Computed values

Cs2SeI4 [I4/mmm, No. 139] / PBEsol / elastic constant C33 13.68 GPa / elastic constant C44 5.60 GPa / ν_VRH 0.250 / vL (polycrystal) 1.848 km s⁻¹ / aggregate shear-wave velocity VS 1.066 km s⁻¹ / θD from elastic constants 96.03 K
ZrSnSeTe3 [P3m1] / r2SCAN+rVV10 / heat of formation -0.54 eV per atom
La3YLu2Se3S3 [Cm, No. 8] / PBEsol / bulk modulus B0 88 GPa
HfTaGe [Ima2, No. 46] / r2SCAN / density of states within about 0.2 eV of the Fermi energy 0.461 states/eV per atom / ħω_p (directional average) 3.955 eV / direction-averaged resistivity scaling figure of merit (ρ0λ) 15.77 10⁻¹⁶ Ω m²